Computed values

| formula | system | theory | remark | ⁶⁷Zn NMR quadrupolar coupling parameter C_Q [MHz] | quadrupolar asymmetry |
|---|---|---|---|---|---|
| a-GaZnO (Ga:Zn = 1:5) | Zn atom (bonded to 4 O; to 5 O without the defect; 2.77 Å from the defect) at interstitial H (charge -1; as H on metal; nearest metals Zn at 1.6 Å, Zn at 1.6 Å, Zn at 2.8 Å, Zn at 2.9 Å and Zn at 3.2 Å) | DFT (r2SCAN) | such values missed their lab check; a learned potential made the glass; usually not the lowest form at this charge; includes a lasting rearrangement of the glass; the sign means little, as η is near 1 | -26.6 | 0.95 |
| amorphous oxide with a metal composition of In:Ga:Zn = 1:3:6 | Zn atom (with a share of the trapped electrons; neighbours O at 1.99, 2.05 and 2.11 Å; nearest metal Ga at 2.41 Å; 4.47 Å from the defect) at an O vacancy holding one H (charge -1; as H on metal; the missing O was bonded to 1 Ga and 3 Zn; nearest metals Ga at 1.8 Å, Zn at 2.0 Å, Zn at 2.0 Å, Zn at 2.6 Å and In at 3.3 Å) | HSE06 on r2SCAN geometries | such values missed their lab check; a learned potential made the glass; it may ionize in a larger cell; metals trap two of the electrons, and in HSE06 such forms are almost never as stable as charge +1 | 30.9 | 0.41 |